triclinic Co<sub>4</sub>IrNi<sub>7</sub> (space group #2) | r2SCAN | shear elastic modulus: 110 GPa | tensile modulus: 283 GPa | Poisson's ratio ν: 0.29 | ρ<sub>calc</sub>: 10.6 g cm⁻³ | bulk modulus (K): 228 GPa | universal anisotropy index A^U: 1.1
rhombohedral CdK<sub>4</sub>P<sub>2</sub> (space group #166) | r2SCAN+rVV10 | shear elastic modulus: 8.8 GPa | tensile modulus: 22.9 GPa | Poisson's ratio ν: 0.30 | ρ<sub>calc</sub>: 2.22 g cm⁻³ | bulk modulus (K): 18.6 GPa | universal anisotropy index A^U: 1.2
orthorhombic NiScZn (space group #63) | r2SCAN | shear elastic modulus: 52.3 GPa | tensile modulus: 136 GPa | Poisson's ratio ν: 0.30 | ρ<sub>calc</sub>: 6.13 g cm⁻³ | bulk modulus (K): 115 GPa | universal anisotropy index A^U: 0.37
cubic AuCu<sub>4</sub>Nd (space group #216) | r2SCAN | shear elastic modulus: 36.4 GPa | tensile modulus: 99.5 GPa | Poisson's ratio ν: 0.36 | ρ<sub>calc</sub>: 10.7 g cm⁻³ | bulk modulus (K): 123 GPa | universal anisotropy index A^U: 0.02